Relaxed structures from a DFT study of the reaction Al(CH3CH(CH2)CH3)3* → Al(CH3CH(CH2)CH3)2* + CH3CH(CH2)CH3* on Al-terminated RuAl(100) precovered with 1.9 (EtCp) per nm²

They can include metastable forms and reference structures, such as a clean host or a free molecule. Learned potentials proposed many of the starting structures, and made any amorphous part.

A slab (Al72C21H27Ru54), relaxed in rev-vdW-DF2 with the first 72 atoms held:
174
Lattice="12.6974 0 0 0 12.6974 0 0 0 30" pbc="T T F"
Al 0 0 6
Al 4.233 0 6
Al 8.465 0 6
Al 2.116 2.116 6
Al 6.349 2.116 6
Al 10.581 2.116 6
Al 0 4.233 6
Al 4.233 4.233 6
Al 8.465 4.233 6
Al 2.116 6.349 6
Al 6.349 6.349 6
Al 10.581 6.349 6
Al 0 8.465 6
Al 4.233 8.465 6
Al 8.465 8.465 6
Al 2.116 10.581 6
Al 6.349 10.581 6
Al 10.581 10.581 6
Ru 2.116 0 7.496
Ru 6.349 0 7.496
Ru 10.581 0 7.496
Ru 0 2.116 7.496
Ru 4.233 2.116 7.496
Ru 8.465 2.116 7.496
Ru 2.116 4.233 7.496
Ru 6.349 4.233 7.496
Ru 10.581 4.233 7.496
Ru 0 6.349 7.496
Ru 4.233 6.349 7.496
Ru 8.465 6.349 7.496
Ru 2.116 8.465 7.496
Ru 6.349 8.465 7.496
Ru 10.581 8.465 7.496
Ru 0 10.581 7.496
Ru 4.233 10.581 7.496
Ru 8.465 10.581 7.496
Al 0 0 8.993
Al 4.233 0 8.993
Al 8.465 0 8.993
Al 2.116 2.116 8.993
Al 6.349 2.116 8.993
Al 10.581 2.116 8.993
Al 0 4.233 8.993
Al 4.233 4.233 8.993
Al 8.465 4.233 8.993
Al 2.116 6.349 8.993
Al 6.349 6.349 8.993
Al 10.581 6.349 8.993
Al 0 8.465 8.993
Al 4.233 8.465 8.993
Al 8.465 8.465 8.993
Al 2.116 10.581 8.993
Al 6.349 10.581 8.993
Al 10.581 10.581 8.993
Ru 2.116 0 10.489
Ru 6.349 0 10.489
Ru 10.581 0 10.489
Ru 0 2.116 10.489
Ru 4.233 2.116 10.489
Ru 8.465 2.116 10.489
Ru 2.116 4.233 10.489
Ru 6.349 4.233 10.489
Ru 10.581 4.233 10.489
Ru 0 6.349 10.489
Ru 4.233 6.349 10.489
Ru 8.465 6.349 10.489
Ru 2.116 8.465 10.489
Ru 6.349 8.465 10.489
Ru 10.581 8.465 10.489
Ru 0 10.581 10.489
Ru 4.233 10.581 10.489
Ru 8.465 10.581 10.489
Al 4.258 0.011 11.971
Al 12.678 0.003 11.969
Al 2.122 2.136 11.972
Al 6.34 2.107 11.961
Al 10.584 2.119 11.971
Al 0.01 4.233 11.972
Al 4.224 4.223 11.964
Al 8.474 4.235 11.958
Al 2.105 6.344 11.972
Al 10.575 6.33 11.975
Al 6.359 6.356 11.963
Al 0.018 8.46 11.968
Al 4.229 8.478 11.972
Al 8.438 8.46 11.964
Al 2.122 10.557 11.964
Al 6.345 10.576 11.971
Al 10.576 10.61 11.96
Al 8.473 12.689 11.973
Ru 10.57 8.471 13.399
Ru 2.122 12.69 13.405
Ru 0.025 2.094 13.51
Ru 8.47 2.114 13.521
Ru 6.338 4.239 13.481
Ru 10.584 4.267 13.543
Ru 4.24 6.335 13.47
Ru 8.46 6.364 13.536
Ru 12.676 6.369 13.521
Ru 6.37 8.442 13.546
Ru 8.489 10.548 13.53
Ru 4.204 10.602 13.542
Ru 12.696 10.583 13.48
Ru 6.334 12.696 13.54
Ru 4.209 2.139 13.557
Ru 2.149 4.197 13.57
Ru 2.079 8.494 13.555
Ru 10.617 12.681 13.569
Al 6.335 2.133 14.757
Al 10.617 2.126 14.764
Al 0.016 4.232 14.757
Al 8.45 4.251 14.753
Al 2.126 6.358 14.753
Al 4.221 8.439 14.753
Al 6.346 10.563 14.753
Al 8.474 12.672 14.757
Al 4.176 0.025 14.894
Al 4.266 4.292 14.94
Al 6.309 6.327 14.889
Al 10.62 10.531 14.888
Al 2.067 10.628 14.95
Al 2.098 2.03 14.995
Al 10.58 6.43 15.004
Al 8.517 8.435 14.962
Al 12.625 8.484 14.968
Al 0.066 12.67 14.986
C 10.581 7.383 16.839
C 11.729 8.459 16.844
C 0.981 12.645 16.834
C 2.02 1.126 16.87
C 9.279 8.212 16.968
C 1.844 11.363 16.954
C 5.858 5.754 17.13
C 11.02 9.762 17.102
C 3.332 0.455 17.153
H 2.006 4.092 17.172
C 4.785 4.765 17.185
H 6.917 5.506 17.232
H 4.293 9.958 17.218
H 7.794 10.611 17.232
C 9.659 9.561 17.319
C 3.179 11.782 17.329
H 4.967 3.704 17.388
H 11.536 10.672 17.432
H 4.227 0.992 17.487
H 0.903 6.351 17.454
C 5.284 7.002 17.465
H 8.446 7.766 17.532
H 5.827 7.946 17.534
H 1.419 10.511 17.504
H 1.773 1.876 17.641
C 3.602 5.445 17.604
H 12.488 8.266 17.623
H 0.272 0.027 17.68
H 10.69 6.687 17.692
C 3.901 6.822 17.695
H 5.223 11.346 17.81
H 9.162 11.591 17.796
C 8.708 10.586 17.858
C 4.233 10.857 17.86
C 2.315 4.773 17.986
H 3.194 7.611 17.953
C 1.165 5.719 18.319
H 0.262 5.155 18.596
H 2.518 4.115 18.851
H 1.417 6.387 19.157
C 8.305 10.284 19.311
C 3.94 10.423 19.305
H 7.809 9.305 19.387
H 2.97 9.909 19.374
H 4.717 9.733 19.667
H 7.611 11.049 19.686
H 9.187 10.266 19.967
H 3.909 11.293 19.977
